HISS run on intact Si-O bond near the interface of nitrogen-treated SiO₂ on Si(001), 0.9 Å into the amorphous SiO2 from interface 1, total charge 0, reaction: among the atoms of Si-O + H2O, a step that breaks O-H and forms Si-O and O-H (remark: one path at one site in one model; a more direct path may be much lower; a higher saddle may be missing; not checked against measurements) finished: energy at the top of the minimum-energy path relative to the unreacted neutral site and isolated H₂O = 2.13 eV